Computed values

[SevenNet-0 (machine-learned potential)] orthorhombic Ge₂ZrSiO₆ (space group Pmm2): lowest q = 0 optical phonon frequency ν_opt (minus sign if imaginary) = -272.5 cm⁻¹
[PBE] monoclinic ordered Ga₀.₂₅Al₀.₇₅As (space group Cm), Cm order with 46% unlike pairs (remark: doubtful: it includes the strain energy of another functional's geometry): ΔH_f = -0.5 eV/atom
[PBE] rhombohedral NaBiH₆ (space group R3̄), +1.5% biaxial strain in the (0001) plane, other dimensions held: mean nearest-neighbour (NN) spacing = 1.961 Å, minimum first-shell distance around Bi = 1.913 Å, distance from Bi to its farthest first-shell neighbor = 1.913 Å
[PBE] HgZnSe2 (space group P3m1), at 1.5 GPa: cell length a = 4.185 Å, cell parameter along the c axis = 34.71 Å, density ρ = 6.687 g/cm^3, mean nearest-neighbour (NN) spacing = 2.541 Å, minimum first-shell distance around Hg = 2.639 Å, distance from Hg to its farthest first-shell neighbor = 2.656 Å
[PBE] cubic HfO₂ (space group Fm3̄m), at 8 GPa: lowest q = 0 optical phonon frequency ν_opt (minus sign if imaginary) = 256.6 cm⁻¹, mean clamped-ion dielectric constant = 5.227; vs experiment: HfO2 (phase not stated) at ambient pressure: electronic permittivity = 4 (from refractive index squared)
[r2SCAN+D3(BJ)] trigonal ordered AlTe₀.₅Se₀.₂₅S₀.₂₅ (space group P3m1): V/N = 27 A^3/atom
[PBEsol] NbMoS4, sheet, +1.5% uniaxial strain in its plane, at right angles to a shortest lattice vector: cell length a = 3.221 Å, b = 5.688 Å, mean nearest-neighbour (NN) spacing = 2.414 Å, distance between the outermost atomic planes = 3.106 Å, minimum first-shell distance around S = 2.408 Å, distance from S to its farthest first-shell neighbor = 2.468 Å
[PBEsol] rhombohedral Zn₂HfSnO₆ (space group R3), -2% biaxial strain in the (0001) plane: cell length a = 5.173 Å, cell parameter along the c axis = 14.48 Å, density ρ = 7.780 g/cm^3, mean nearest-neighbour (NN) spacing = 1.985 Å, minimum first-shell distance around Sn = 2.034 Å, distance from Sn to its farthest first-shell neighbor = 2.086 Å